We ran binary-encounter-Bethe (BEB) theory on Hartree-Fock orbitals with an ωB97M-V threshold on gaseous [GaF3]2 (name: gallium trifluoride dimer) (remark: not checked against measurements; its ionization threshold is unsure) and found that its electron energy at the peak of the ionisation cross section is 132 eV.

We ran B2GP-PLYP-D3(BJ)//ωB97X-D3(BJ) on the gas-phase dissociative electron attachment e⁻ + Si(OH)(OMe)2 → Si(OH)(OMe) + OCH3⁻ (remark: not checked against measurements) and found that its thermochemical threshold at 0 K is 1.36 eV.

We ran HSE on ZnO (wurtzite), Mg content 50% of cation sites (zero stress, one Zn24Mg24O48 special quasirandom structure (SQS), single-domain) (remark: not checked against measurements) and found that its elastic constant C11 is 208 GPa, its elastic constant C12 is 111 GPa, its elastic constant C13 is 98 GPa, its elastic constant C33 is 185 GPa and its elastic constant C44 is 50 GPa.

When gaseous Mo(CO)(CNMe) (name: carbonyl(methyl isocyanide)molybdenum) is calculated with r²SCAN-D4//ωB97X-D3(BJ) (remark: a ground state's spin is unsure), the electronic energy of the quintet relative to the triplet is 0.24 eV.

We ran ωB97M-V//r²SCAN+rVV10 on the reaction O-H* + MoO2Cl2 → O-MoO2Cl* + HCl (first ligand exchange) on a-InGaZnO4 with 6.9 OH/nm² (1.16 nm² supercell) (remark: not checked against measurements; one patch of a glass that a learned potential made) and found that its pre-reaction adsorption energy, negative when bound is -1.93 eV, its reaction energy with both reactants and products at infinite separation is -1.01 eV, its product-complex energy relative to the separated reactants (products adsorbed, not yet desorbed) is -1.30 eV and its E_des of the gaseous product is 0.29 eV.

We ran scalar-relativistic r²SCAN on an isolated pair of neutral Br and Nb atoms (lowest electronic state found, spin-unrestricted) and found that its N↑ − N↓ at 0.35 Å separation is 0.00, its N↑ − N↓ at 0.4 Å separation is 0.00, its N↑ − N↓ at 0.45 Å separation is 0.00, its N↑ − N↓ at 0.5 Å separation is 2, its N↑ − N↓ at 0.6 Å separation is 0.00 and its N↑ − N↓ at 0.7 Å separation is 0.00.

When diffusion of the interstitial O along the Σ5 (310)[001] symmetric tilt grain boundary in L12 Al3Sc is calculated with GGA-PBEsol (remark: not checked against measurements), the E_m along [001] is 0.64 eV, the E_m along [1-30] is 1.11 eV, the lowest activation energy for migration along the boundary minus that in the bulk is 0.21 eV and the migration barrier in the easiest direction minus the bulk's, plus the segregation energy is -0.64 eV.

We ran HSE06-D3(BJ)//r²SCAN+rVV10 on the reaction O-H* + MoO2Cl2 → O-MoO2Cl* + HCl at a full inhibitor layer of butanethiol (bound by BuSH + OH* → C4H9S* + H2O; 3.3 per nm²) on a-HfO2 (6.7 OH/nm²) (surface cell area 1.19 nm²) (remark: not checked against measurements; one patch of a glass that a learned potential made) and found that its adsorbed-product state energy with respect to the isolated reactants is -0.67 eV and its reaction energy to the fully separated products, referenced to the separated reactants is -0.43 eV.

When the reaction Ti(CH3)(Cp)* → Ti(Cp)* + CH3* on Al-terminated Al3Ti(110) is calculated with rev-vdW-DF2 (remark: this method puts whole depositions too far uphill), the ΔE_rxn (species adsorbed separately) is -0.12 eV.

When an additional H atom in a-Ru50Ta50 (one cell, most stable site, distances to neighboring Ta atoms 1.96, 1.96, 1.98 and 1.98 Å, without ZPE correction) is calculated with RPBE on rescaled r²SCAN geometries (remark: the same calculation in r2SCAN missed its lab check on diffusion barriers; a learned potential made the glass), the solution energy per atom at the most stable site relative to H2 gas is -0.14 eV.

When SiF2 adsorbed on amorphous Al2O3 with 7.2 OH per nm² (coverage 0.90 per nm², intact) is calculated with r²SCAN+rVV10 (remark: one small patch, and a learned potential made the glass; the surface is metastable, as it has a lower form; a bond of the surface opens), the deformation energy of the surface is 0.37 eV, the molecular deformation energy on adsorption is 0.16 eV, the interaction term of the adsorption energy, with adsorbate and surface in their deformed geometries is -2.38 eV, the dispersion component of the adsorption energy from the nonlocal correlation functional is -0.26 eV, the ΔE_ZPE on adsorption is 0.05 eV and the highest harmonic ν̃ of the adsorbate is 744 cm⁻¹.

We ran r²SCAN on a Zn atom (bonded to 4 O; 3.08 Å from the defect) at an O vacancy holding two H (charge 0; as two H on metals; the missing O was bonded to 2 In and 2 Zn; nearest metals Zn at 1.9 Å, Zn at 2.3 Å, In at 2.4 Å, In at 2.6 Å and Zn at 2.7 Å) in indium zinc oxide (amorphous, 1 In per 3 Zn) (remark: such values missed their lab check; a learned potential made the glass; includes a lasting rearrangement of the glass) and found that its C_Q(⁶⁷Zn) is -26.0 MHz and its EFG tensor asymmetry is 0.73.

We ran GGA-PBEsol on CsCl-type IrAl with a Σ3 (55-1)/(117)[1-10] asymmetric tilt grain boundary (remark: not checked against measurements; a lower structure may exist) and found that its E_GB is 1.252 J/m².

When the reaction WF6 → WF5* + F* (opening one of the surface's Si-O bonds) on a-SiO2 (4.1 OH/nm²) (surface cell area 1.45 nm²) is calculated with ωB97M-V//r²SCAN+rVV10 (remark: not checked against measurements; one patch of a glass that a learned potential made; the slab has a lower form), the adsorbed-product state energy with respect to the isolated reactants is -1.01 eV.

When an adsorbed Mo monomer at a type-B step (triangular microfacet) on Au(111) is calculated with transition-state theory on PBEsol with r²SCAN+rVV10's prefactor (remark: the same calculation in r2SCAN+rVV10 missed its lab check on barriers; the adatom is metastable, as it's lower once it enters or rearranges the surface), the hopping rate per path along the step edge, at its foot, at 25 °C is 3500 s⁻¹, the hopping rate per path along the step edge, at its foot, at 100 °C is 200000 s⁻¹, the hopping rate per path along the step edge, at its foot, at 250 °C is 2e+07 s⁻¹ and the hopping rate per path along the step edge, at its foot, at 400 °C is 2.7e+08 s⁻¹.

When polar orthorhombic (Pca21) ZrO2 with La on 12.5% of the cation sites and compensating vacancies on 3.12% of the O sites ((001) film at +2% biaxial strain, one quasi-random Zr28La4O62 cell) is calculated with r²SCAN+rVV10 (remark: the polar phase is strongly distorted), the average Born effective charge of La is 4.24 e, the average Born effective charge of Zr is 5.33 e and the average Born effective charge of O is -2.68 e.